Simulation summary

Q: What does rev-vdW-DF2 give for gaseous Lu(C14H26NO2)3 (C14H26NO2 has SMILES COCCN=C(C=C([O-])C(C)(C)C)C(C)(C)C) (from the crystal with space group P21/c, Z = 4 per primitive cell, hypothetical packing taken from the Er analogue)?
A: The total dipole moment μ_tot is 3.06 D, the average Lu–O bond length is 2.261 Å and the average Lu–N bond length is 2.392 Å.

Task: estimate the ωB97M-V//r2SCAN+rVV10 result for HCOOH adsorbed on hydroxylated bixbyite In2O3(111), with 3.4 bridging OH per nm² (coverage 0.56 per nm², reacted: split into CHO2 (on In) and H (on O), 1 O-H bond opened) (remark: not checked against measurements; other products may be lower).
Answer: adsorption energy with surface reaction, referenced to the gas-phase molecule (exothermic negative) -1.70 eV